Simulation summary

- Heusler VRu₂Ga, neutral vanadium antisite on the Ga site, 32-site supercell: HSEsol density of states within about 0.4 eV of the Fermi level 0.509 states/eV per atom
- calcium platinum silicide (Ca₂PtSi) [R3m], Ir atom occupying a Pt lattice site, on 1 of 7 sublattice sites: r2SCAN lattice constant a 4.159 Å, lattice constant c 22.87 Å, mean distance from the doped site to its 3 nearest neighbours 2.356 Å, change in volume per atom -0.535 %
- PBr5 [Pbcm], neutral Br vacancy (site 1 of 4), 48-atom cell, Br-rich: MACE-MPA-0 (machine-learned potential) formation energy 0.8 eV
- Cd₃HgSe₃Te [P3m1], neutral native Cd interstitial, 32-atom supercell, referenced to the pure elements: HSE06 (remark: doubtful: it includes the strain energy of another functional's geometry) formation energy 1.0 eV
- intermetallic TaWAu, thin (100)-oriented layer, thickness of about 8 Å, with substitution of the outermost Au by Pt: PBEsol work function 4.4 eV
- cadmium hafnium tin oxide (Cd₂HfSnO₆) [R3], In atom occupying a Sn lattice site, on 1 of 4 sublattice sites: LDA computed widest gap near the Fermi level 1.922 eV, computed gap between filled and empty levels 0.000 eV
- PdCo2Ge2 [P4/mbm], (100) surface, 13.6 Å film: r2SCAN (remark: doubtful) surface energy 1.5 J/m²
- intermetallic Ru₅Ni₂ [R-3m], (0001) surface plane, slab thickness = 14.8 Å: PBEsol work function 5.4 eV
- rhombohedral BiAlO3 [R3c], Li substituting for Al, 1 in 8: HSE06 computed widest gap near the Fermi level 2.613 eV, computed gap between filled and empty levels 1.620 eV
- TiWCo3Pt3 [P-4m2]: PBEsol lattice constant a 3.753 Å, lattice constant c 7.577 Å, density 15.46 g/cm³, mean distance to the nearest neighbour 2.620 Å, mean distance from W to its 12 nearest neighbours 2.669 Å
- Pb₃SSeTe [P2₁/m], (110) surface plane, slab thickness = 7.7 Å: HSE06 surface energy 0.2 J/m²
- hafnium iron silicide (Hf₄FeSi) [P4/mcc]: SevenNet-l3i5 (machine-learned potential) bulk modulus 139 GPa
- intermetallic Ta₆Mo [I4/mmm]: SevenNet-l3i5 (machine-learned potential) volume 18 Å³ per atom
- calcium gallium silicide (Ca₂GaSi) [Amm2], (010) surface plane, slab thickness = 13.2 Å: r2SCAN surface energy 1.0 J/m²
- Cu2ZnGeTe4 [I-42m]: HSE06 (remark: doubtful) computed widest gap near the Fermi level 0.492 eV, computed gap between filled and empty levels 0.492 eV
- Sc₂Se₂Te [Immm], (100) surface plane, slab thickness = 7.8 Å: TM electron affinity 4.0 eV
- Zn₂SeTe [Cm], Br atom occupying a Te lattice site (site 2 of 3), on 1 of 9 sublattice sites: r2SCAN lattice constant a 15.45 Å, lattice constant b 4.188 Å, lattice constant c 9.905 Å, mean distance from the doped site to its 4 nearest neighbours 2.761 Å, change in volume per atom 0.757 %
- Ni₂Ge (dinickel germanide) [P6₃/mmc], Ta atom occupying a Ge lattice site, on 1 of 12 sublattice sites: rev-vdW-DF2 density of states within about 0.4 eV of the Fermi level 0.558 states/eV per atom
- Sn2SSe3 [P2/m]: vdW-DF-C09 (remark: doubtful) hole mass (harmonic mean over directions) 0.856 m_e
- WGe₂ (tungsten digermanide) [I4/mmm], Ni atom occupying a Ge lattice site, 5.56% Ni doping: HSE06 density of states within about 0.4 eV of the Fermi level 0.262 states/eV per atom
- In₅GaTeSe₅, atomically thin sheet: HSE06 (remark: doubtful) electron affinity 4.0 eV
- zincblende zinc polonide, (110) surface plane, slab thickness = 20.0 Å: HISS ionization potential 5.3 eV
- thallium copper tin selenide (Tl₂Cu₂SnSe₄) [Fmm2], (110) surface plane, slab thickness = 12.0 Å: LDA ionization potential 5.3 eV
- trirutile MgBi₂O₆, Sb atom occupying a Bi lattice site, 25% Sb doping: PBEsol computed gap between filled and empty levels 0.024 eV
- 2H-WSe2 [P63/mmc], Li substituting for W, 1 in 18: HSE06+D3(BJ) computed widest gap near the Fermi level 0.550 eV, largest spin moment on one atom 0.118 μB [experiment: undoped WSe2 (P63/mmc): band gap = 1.2 eV (indirect)]
- CdIn₄Sb₄S [R3m], (11-20) surface plane, slab thickness = 4.5 Å: r2SCAN ionization potential 5.1 eV
- Ga4Al4NP7 [Cm], neutral P vacancy (site 3 of 7), 32-atom cell, from the pure elements: HSE06 (remark: doubtful: it includes the strain energy of another functional's geometry) formation energy 3.3 eV
- intermetallic Ba₆Sr₈Ni [R-3], (0001) surface plane, slab thickness = 13.9 Å: PBEsol work function 2.5 eV
- intermetallic WIr₃ [Pm-3m]: vdW-DF3-opt2 density of states within about 0.4 eV of the Fermi level 0.787 states/eV per atom
- Cu₂InBi₂Se₂O₄ [I4/mmm], Ge atom occupying an In lattice site, on 1 of 4 sublattice sites: PET-OMat-S (machine-learned potential) (remark: doubtful: it includes the strain energy of another functional's geometry) substitution energy 0.9 eV
- HfTaGe [P4/nmm], (101) surface, 10.2 Å film: HSE06 computed band gap 0.0 eV
- chi-WCo₃, Mg atom occupying a Co lattice site, on 1 of 18 sublattice sites: PBEsol density of states within about 0.4 eV of the Fermi level 0.829 states/eV per atom, spin polarisation near the Fermi level -2.25 %, net spin moment of the cell 1.975 μB, largest spin moment on one atom 0.293 μB